## tetragonal SnInZr2 (P4/mmm), Cd at the In position, substitution level 1/8
DFT (r2SCAN) results
substitution energy: 0.3 eV

## orthorhombic Ga5In2As2Sb5 (Imm2), neutral Ga monovacancy (site 2 of 3), relative to the pure elements, supercell of 28 atoms
WC results
remark: doubtful: it includes the strain energy of another functional's geometry
defect formation energy: 2.4 eV

## NbAgGa2 (P4/mmm)
r2SCAN+rVV10 results
density of states within about 0.4 eV of the Fermi level: 0.276 states/eV per atom

## orthorhombic In4CuLiAsPS4 (Pmn21)
revM11 results
calculated band gap: 5.8 eV